[harmonic transition-state theory on RPBE//rev-vdW-DF2] surface step Al(CH3CH(CH2)CH3)(Cp)* → Al(Cp)* + CH3CH(CH2)CH3* on the Al-terminated NiAl(100) surface (remark: an adsorbate's ring lies on the surface, and has nearly left its metal): lg(k_fwd/s⁻¹) at 200 °C = 3.4, lg(k_fwd/s⁻¹) at 300 °C = 5.0, lg(k_fwd/s⁻¹) at 400 °C = 6.1, base-10 logarithm of the per-site reverse rate constant in s⁻¹ at 300 °C and unit coverages = 3.4